First-principles data

Calculations on orthorhombic Sc$_2$Ge$_3$ (Immm) with r²SCAN yield a mean atomic volume of 18.9 Å^3/atom.
Calculations on ZnInSbSe (R3m) (temperature: 300, mass of: Sb, mass: 74.9) with Boltzmann equation in r²SCAN+rVV10, with Sb's mass set to 74.9 yield a mean fractional linewidth ⟨Γ/ω⟩ at T = 300 K from the phonon BTE (r2SCAN, one element assigned a different mass) of 3.86 %, a share of κ$_{lat}$ due to interband phonon tunnelling at 300 K (r2SCAN, Boltzmann equation, mass substitution on one element) of 2.45 %, a r2SCAN BTE 4ph share of heat-carrying phonon scattering at T = 300 K with mass substitution on one element of 23.8 % and a mean free path Λ$_{50}$ at which the normalized cumulative κ$_{lat}$ reaches 0.5 (r²SCAN BTE, one element's mass modified, T = 300 K) of 37.1 nm.
With r²SCAN, we obtain for orthorhombic La$_3$Bi$_2$Te (Immm) a magnetization M of 0.00 Bohr magnetons per atom.
With r²SCAN+rVV10, we obtain for monoclinic AgCdInS$_3$ (Cm) a maximum acousto-optic figure of merit M$_2$ for longitudinal waves of 22.69 10⁻¹⁵ s³/kg, a maximum Brillouin figure of merit n⁷p²/(ρv) of 425 10⁻⁹ m² s/kg, a pressure derivative of the average refractive index (dn/dP) of -1.34 10⁻³ per GPa and a maximum stress-optic constant C of 55.83 per TPa.